DFT (PBEsol) run on otherwise H-terminated Si(110), band of the Ge-Si stretch of SiH3 bonded to Ge (mixed with the motion of the slab's own bonds; one mode per cell) at the reacting site before the step SiH3* → SiH* + H2(g) (at two bonded surface atoms (Ge-SiH3 and Ge-H)), computational cell 1.3 nm² in area (remark: not checked against measurements; rough, from few k-points) finished: infrared intensity (per cell, summed over both in-plane directions) = 1.0 km/mol
r²SCAN+rVV10 run on α-cristobalite SiO2(101) with 4.9 single silanols per nm², band of the Si-O stretch of OH bonded to Si (mixed with the motion of the slab's own bonds; bend of OH bonded to Si; 3 modes per cell) at the reacting site after the step Hf-O-H* + HfCl4 → Hf-O-HfCl3* + HCl (earlier: HfCl4 binds at O-H and loses Cl as HCl, then H2O replaces the grafted group's Cl with OH, releasing HCl (three times)), 1.6 nm² cell (remark: not checked against measurements; the product may have lower forms) finished: infrared intensity (per cell, field normal to the surface) = 56 km/mol